Calculated properties

We ran r²SCAN on HSE06 geometries on a complex of an Al vacancy and substitutional Zn on the Al site in sapphire (Al2O3) (charge -1, spin 3/2, about C1 symmetry, nucleus: O with 4 Al at 1.86 to 2.07 Å, 4.86 Å from the atom with the most spin) (remark: the ground state is unsure) and found that its eQV_zz/h at the ¹⁷O nucleus is 3.27 MHz and its spin density integrated over the atom's Voronoi cell is 0.144 electrons.
We ran r²SCAN on HSE06 geometries on substitutional Ir on the Zr site in monoclinic O2Zr (charge +2, spin 3/2, about C1 symmetry, nucleus: O with 1 Ir at 1.87 Å and 2 Zr at 2.34 to 2.40 Å, 1.87 Å from the atom with the most spin) and found that its eQV_zz/h at the ¹⁷O nucleus is -4.80 MHz and its spin density integrated over the atom's Voronoi cell is 0.390 electrons.
We ran PBEsol on HSE06 geometries on a complex of substitutional Y on the Hf site and substitutional Nb on the Hf site in monoclinic HfO2 (space group P21/c) (charge -1, spin 1/2, about C1 symmetry, nucleus: O with 1 Nb at 2.02 Å and 2 Hf at 2.07 to 2.12 Å, 2.02 Å from the atom with the most spin) (remark: the sign means little, as η is near 1) and found that its eQV_zz/h at the ¹⁷O nucleus is -1.38 MHz.
When F on O's site next to a vacancy of O in HfSiO4 (space group I41/amd) (charge -2, spin 1/2, about Cs symmetry, nucleus: O with 1 Si at 1.75 Å and 2 Hf at 2.08 to 2.20 Å, 3.91 Å from the atom with the most spin, mean of 2 alike) is calculated with HSE06 (remark: the sign means little, as η is near 1), the eQV_zz/h at the ¹⁷O nucleus is -3.05 MHz and the asymmetry of the EFG tensor is 0.91.
We ran r²SCAN on HSE06 geometries on a complex of substitutional Ga on the Ge site and substitutional Ga on the Ge site in argutite (GeO2) (charge 0, spin 1, about Cs symmetry, nucleus: O with 3 Ge at 1.89 to 1.90 Å, 2.61 Å from the atom with the most spin, mean of 2 alike) and found that its eQV_zz/h at the ¹⁷O nucleus is 7.25 MHz and its spin density integrated over the atom's Voronoi cell is 0.041 electrons.
We ran r²SCAN on HSE06 geometries on F on O's site next to N on O's site in HfZrO4 (space group Pc) (polar orthorhombic phase, Hf and Zr in alternate (001) planes, charge +1, spin 1/2, on the O site with 1 Hf and 2 Zr at a mean 2.11 Å and the O site with 2 Hf and 1 Zr at a mean 2.11 Å, about C1 symmetry, nucleus: O with 2 Hf at 2.14 to 2.23 Å and 2 Zr at 2.14 to 2.26 Å, 2.79 Å from the atom with the most spin) (remark: this charge is never the stable one) and found that its eQV_zz/h at the ¹⁷O nucleus is -1.61 MHz and its spin density integrated over the atom's Voronoi cell is 0.026 electrons.